{"formula": "barium monogermanide (BaGe)", "sg": "Cmcm", "case": "constrained to the BaSi lattice", "xc": "DFT (r2SCAN)", "remark": "doubtful", "mean Fermi velocity [10⁵ m/s]": 3.052}
{"formula": "L10 NiCu", "sg": "P4/mmm", "xc": "DFT-PBEsol", "mean Fermi velocity [10⁵ m/s]": 2.920, "Drude plasma energy (mean over directions) [eV]": 5.842, "Drude plasma energy (in the basal plane) [eV]": 6.097, "Drude plasma energy (along c) [eV]": 5.296, "resistivity times mean free path, ρλ (mean over directions) [10⁻¹⁶ Ω m²]": 6.541, "resistivity times mean free path, ρλ (in the basal plane) [10⁻¹⁶ Ω m²]": 5.825}
{"formula": "NiAs-type vanadium phosphide", "xc": "DFT-PBE", "remark": "doubtful", "mean Fermi velocity [10⁵ m/s]": 2.376}
{"formula": "D03 Mg₃La", "xc": "DFT (r2SCAN)", "remark": "doubtful", "mean Fermi velocity [10⁵ m/s]": 6.034}
{"formula": "hexagonal close-packed rhenium", "case": "pressure: 7.5 GPa", "xc": "DFT (r2SCAN)", "remark": "doubtful", "mean Fermi velocity [10⁵ m/s]": 5.401}
{"formula": "hafnium nitride (HfN)", "sg": "P6₃/mmc", "case": "constrained to the NbN lattice", "xc": "DFT (r2SCAN)", "remark": "doubtful", "mean Fermi velocity [10⁵ m/s]": 5.455}
{"formula": "TaSiC₂", "sg": "P-6m2", "xc": "DFT (r2SCAN)", "remark": "doubtful", "mean Fermi velocity [10⁵ m/s]": 5.597}
{"formula": "hexagonal nickel selenide", "xc": "PW91", "remark": "doubtful", "mean Fermi velocity [10⁵ m/s]": 4.401}
{"formula": "IrSn2", "sg": "Fm-3m", "xc": "WC", "remark": "doubtful", "mean Fermi velocity [10⁵ m/s]": 7.546}
{"formula": "LaPb3", "sg": "Pm-3m", "case": "at 8 GPa", "xc": "r2SCAN+D3(BJ)", "remark": "doubtful", "mean Fermi velocity [10⁵ m/s]": 6.028}
{"formula": "zirconium monosulfide (ZrS)", "sg": "P4/nmm", "xc": "DFT-PBEsol", "remark": "doubtful", "mean Fermi velocity [10⁵ m/s]": 5.089}
{"formula": "GaInNAs", "sg": "P3m1", "xc": "DFT (LDA)", "remark": "doubtful", "mean Fermi velocity [10⁵ m/s]": 4.643}